{"compound": "Ca2SbCl", "space_group": "P3m1", "method": "HSE06@PBE", "theoretical smallest direct gap [eV]": 1.920}
{"compound": "AsCuH₄", "space_group": "Cmmm", "system": "lattice fixed to that of CuSbH₄", "method": "rev-vdW-DF2", "density of states at the Fermi level [states/eV per atom]": 0.158}
{"compound": "AsGa₂InN₂", "space_group": "P3m1", "method": "DFT-PBEsol", "density of states within about 0.2 eV of the Fermi level [states/eV per atom]": 0.118}
{"compound": "Cd₄S₄SeSn", "space_group": "R3m", "method": "rev-vdW-DF2", "density of states within about 0.2 eV of the Fermi level [states/eV per atom]": 0.101}